HSE06 hybrid DFT gives Zn$_{3}$HgS$_{2}$Se$_{2}$ in #160 (+2% biaxial strain in the (0001) plane, other dimensions held) a calculated lowest direct band-gap energy E$_{dir}$ of 1.123 eV, an energy difference ΔE with respect to the unstrained lattice of 7.226 meV atom⁻¹ and an average in-plane stress (σ$_{xx}$ + σ$_{yy}$)/2 (tensile > 0) of 2.601 GPa.